* Sc2Rh4ZnGe [No. 12]: HSE06 mean atomic volume 14.7 Å³ per atom
* HfRh2Ga [P4/mmm], Pd substituting for Rh, 1 in 16: MACE-MPA-0 (machine-learned potential) energy of substitution 0.60 eV
* BaIrSO [P21/m]: r²SCAN mean nearest-neighbour (NN) distance of oxygen for a coordination number of 2 2.042 Å, mean nearest-neighbour (NN) distance of sulfur for a coordination number of 2 2.323 Å
* ordered Ba0.75Sr0.25 [No. 12]: SCAN+rVV10 DOS within ~0.2 eV of EF 1.689 states/eV per atom